Calculations on a neutral V-on-Si antisite (next to 5 Si, 2 Ti and 3 V) in Ti2VSi6 (C222) (36-atom cell, from the pure elements) with SevenNet-l3i5 (machine-learned potential) yield a defect formation energy of 0.2 eV. With r²SCAN, we obtain for Hg5S3Se2 (C2, No. 5) a lattice constant a of 13.47 Å, a lattice constant b of 6.033 Å, a lattice constant c of 9.523 Å and a β of the conventional cell of 134.9 °. With r²SCAN+D3(BJ)-ATM, we obtain for the (010) face of HgTl2SnI4 (C2/m, No. 12) (film 11.6 angstroms in thickness) an electron affinity of 3.6 eV. With r²SCAN+rVV10, we obtain for cobalt incorporated on the iron sublattice (Co_Fe) in K2FeC4O4 (Fddd, No. 70) (substitution level 1/4) a theoretical widest gap near the Fermi level of 2.484 eV and a theoretical gap between filled and empty levels of 0.171 eV. With PBEsol, we obtain for the (010) face of Sr2CoReO6 (P21/c, No. 14) (film 11.0 angstroms in thickness) (remark: not the ground state) a largest spin moment on one atom of 2.232 μB. With vdW-DF-cx, we obtain for a (0001)-oriented slab of Mg3La (ca. 8 Å thick, outermost lanthanum exchanged for scandium) (remark: doubtful) a density of states within about 0.2 eV of the Fermi level of 1.063 states/eV per atom. Calculations on a neutral O vacancy (next to 1 Cd and 3 Zn) in CdZn5O6 (C222) (24-atom cell) with MS-B86bl yield a theoretical widest gap near the Fermi level of 1.377 eV and a theoretical gap between filled and empty levels of 1.377 eV. With HSE06, we obtain for Ti5Sn2 (C2/m, No. 12) a density of states within about 0.4 eV of the Fermi level of 0.681 states/eV per atom. With TM, we obtain for titanium incorporated on the indium sublattice (Ti_In) in InAl3P4 (R3m, No. 160) (substitution level 1/4) a theoretical widest gap near the Fermi level of 1.142 eV and a theoretical gap between filled and empty levels of 0.000 eV. With r²SCAN+rVV10+SOC, we obtain for Zr3SSe3Te2 (P3m1) a density of states within about 0.4 eV of the Fermi level of 0.215 states/eV per atom. With OFR2, we obtain for Pt2Ni3CuAl6 (Cm, No. 8) a density of states within about 0.4 eV of the Fermi level of 0.315 states/eV per atom. Calculations on PtPd2Ag3 (P-3m1) with EAM (force field) yield a bulk modulus of 153 GPa. With PBEsol, we obtain for the (010) face of Y4N2S2Se (C2/m, No. 12) (film 5.7 angstroms in thickness) an electron affinity of 3.2 eV. Calculations on Mg3Y2 (P4/mmm, No. 123) with r²SCAN+SOC yield a density of states within about 0.4 eV of the Fermi level of 0.775 states/eV per atom. With r²SCAN, we obtain for neutral antisite strontium on the potassium sublattice (Sr_K) (site 1 of 2) in K2SrSnCl6 (R3, No. 146) (supercell size: 30 atoms) a net spin moment of the cell of 1 μB and a largest spin moment on one atom of 0.373 μB. With MACE-MPA-0 (machine-learned potential), we obtain for Ir2CuAl4 (R-3m, No. 166) an energy of formation of -0.7 eV per atom. Calculations on the (010) face of IrPtGe2 (P21/m, No. 11) (film 3.7 angstroms in thickness) with HISS (remark: doubtful: it includes the strain energy of another functional's geometry) yield a surface energy of 1.3 J/m². With r²SCAN, we obtain for the (010) face of Pb6Se5 (C2/m, No. 12) (film 6.3 angstroms in thickness) a mean distance to the nearest neighbour of 2.984 Å, a distance between the film's outermost nuclei of 4.200 Å and a shortest distance between two atoms of 2.945 Å. Calculations on titanium incorporated on the tungsten sublattice (Ti_W) (site 3 of 5) in W5GeSi9 (I4mm, No. 107) (20% Ti-doped) with v2-sregTM yield a density of states within about 0.4 eV of the Fermi level of 0.213 states/eV per atom. Calculations on a neutral interstitial oxygen atom (O_i) in Nb5Au2 (I4/mmm, No. 139) (supercell size: 35 atoms) with HSE06 yield a density of states within about 0.4 eV of the Fermi level of 0.633 states/eV per atom. Calculations on Zr6FeSn2 (P-62m, No. 189) with PBEsol yield an energy of formation of -0.5 eV per atom. Calculations on SrLaAu3 (Cmcm, No. 63) with r²SCAN+rVV10 yield a density of states within about 0.2 eV of the Fermi level of 0.508 states/eV per atom. Calculations on the (010) face of Rb2PdO2 (Cmc21, No. 36) (film 5.6 angstroms in thickness) with r²SCAN yield a surface energy of 0.4 J/m². Calculations on the (010) face of IrSbP (P21/c, No. 14) (film 12.3 angstroms in thickness) with HSE06 yield an electron affinity of 4.6 eV.